Simulation summary

- Ba2CrSbO6 in C2/m, on the lattice of Sr2CrSbO6: HISS calculated band gap 4.37 eV
- Li2MgZnH6 in R3, at 12 GPa: N12 calculated band gap 3.22 eV
- InAl3As2Sb2 in Pm: r2SCAN0 calculated band gap 2.26 eV
- LiNaHgF6 in P312: HSE06 calculated band gap 0.00 eV
- Ti2WAl3 in P2/m: HISS calculated band gap 0.00 eV
- LiAgS in Pmn21: vdW-DF-C09 calculated band gap 0.94 eV
- Cd2Mg3S2Te3 in R3m, -1% biaxial strain in the (0001) plane: PBEsol calculated band gap 0.58 eV
- Li2GaRhO4 in P2/m, on the lattice of Li2InRhO4: HSE06 calculated band gap 3.37 eV
- LuAuO2 in P63/mmc: PBE0+SOC calculated band gap 3.94 eV
- K2CdSnS4 in I-42m, at 6 GPa: HSE06 calculated band gap 3.39 eV; vs measured: K2CdSnS4 (monoclinic) at ambient pressure: band gap 2.2 eV
- Zr6WPt in I4/mmm, on the lattice of Nb6WPt: HSE06 calculated band gap 0.00 eV
- Mg2BeHgZn2Te6 in C2, +2.25% shear strain between [100] and [010]: HSE06 calculated band gap 2.04 eV
- Cd3Hg2SeTe4 in I-4m2: SG4 (remark: doubtful: the gap is so narrow that the bands may be crossed or inverted) calculated band gap 0.03 eV
- Cd3S2Se in Pmn21: HSE06 calculated band gap 1.75 eV
- Rb2NaAsF6 in Fm-3m: evGW0@r2SCAN calculated band gap 7.80 eV
- AuZn in Pmma, on the lattice of AuAg: BEEF-vdW calculated band gap 0.00 eV; vs measured: unstrained AuZn (CsCl type, Pm-3m): band gap 0 eV (a metal, no gap)